Computed values

Formula; Space group; Functional; Maximum on-site magnetic moment [μB]; Saturation magnetization [T]; Energy advantage of parallel spin alignment over the best alternative arrangement [meV per magnetic atom]
Na₇Lu₈PdS₁₆; C2/m; HSE06; 0.73; 0.02; 0.0